[DFT-PBEsol] CaMg5P4 [P-3m1]: E_form = -0.81 eV/atom